DFT (PBEsol) predicts that Y2Fe4SiGe3 (Amm2) has an incompressibility of 145 GPa.
DFT (LDA) predicts that Ni2As (P4/nmm) has a theoretical energy gap of 0.0 eV.
PET-OMAD-S+D3(BJ) (machine-learned potential) gives NaCaAlH6 (F-43m) (remark: without LO-TO splitting) an ω_max(Γ) of 1686 1/cm.
PET-MAD-S 1.6 (machine-learned potential) predicts that SiGe5P8 (Cc) has a modulus of rigidity (Hill average) of 29.75 GPa, a VRH Young's modulus of 74.61 GPa, a highest zone-center phonon frequency of the computed cell of 498.1 1/cm, an energy of mixing ΔE_mix (reference states: Si3P4 and Ge3P4, both in space group P31c) of 0.851 meV/atom, a Poisson's ratio (Voigt–Reuss–Hill average) of 0.254 and a longitudinal wave velocity of the polycrystalline aggregate of 5.120 km s⁻¹.
hybrid DFT (HSE06) predicts that Na2CuSiS2Se2 (Fmm2) has a volume of 24 Å³ per atom.
GW (G₀W₀@HSE06) gives La2SSeH2 (P-3m1) (with the lattice vectors of Y2SSeH2) a theoretical energy gap of 3.4 eV.
DFT (r2SCAN) predicts that NiAs-type magnesium telluride (P63/mmc) (strained +4.5% in shear between [1-100] and [11-20]) has an average nearest-neighbor distance of 2.940 Å, a shortest Mg–X distance (X in the first shell) of 2.940 Å and a longest Mg–neighbour distance in the first coordination sphere of 3.011 Å.
hybrid DFT (HSE06) gives Sc3AlN (Pm-3m) (remark: doubtful: it includes the strain energy of another functional's geometry) an E_f of -1.2 eV per atom.
DFT (PBEsol) predicts that Na2LaBiSeS3 (Pm) has a static k value of 32.
r²SCAN+D3(BJ) predicts that Cs2P2SO5 (Imm2) (remark: doubtful: it includes the strain energy of another functional's geometry) has an energy of mixing ΔE_mix (reference states: CsPS3 and CsPO3, both in space group Immm) of 41.71 meV/atom.
M05-2X predicts that defect chalcopyrite manganese thiogallate has a highest spin magnetic moment among all atomic sites of 4.523 μ_B.
SG4 gives NbTaWMo (Cmm2) a volume of 16 Å³ per atom.
hybrid DFT (HSE06) gives ScNi3B2 (P6/mmm) a volume of 10 Å³ per atom.
DFT (r2SCAN) gives Sr5Mg3Ge4 (P-43m) a transverse elastic wave velocity in the polycrystal of 1.824 km s⁻¹ and an elastic-constant Debye temperature TD of 194.1 K.
DFT (r2SCAN) predicts that HfGeSi2O8 (Immm) has a theoretical energy gap of 3.3 eV.
rVV10 predicts that Sn2HfSiO6 (R3) has a second-order elastic constant C13 of 16.01 GPa, a second-order elastic constant C33 of 27.88 GPa, a second-order elastic constant C44 of 13.27 GPa and a Poisson's ratio (Voigt–Reuss–Hill average) of 0.249.